Calculations on the removal of one surface atom as GeH2(g) on Ge(111) bearing one H per top Ge atom, following adsorption of 6.4 H per nm² (1.25 nm² cell) with RPBE//r2SCAN+rVV10 (remark: not checked against measurements; a rebuilt layer, which a real surface needn't reach; an upper bound) yield a removal energy at the easiest site found, with any ligands taken from the surface of 1.77 eV.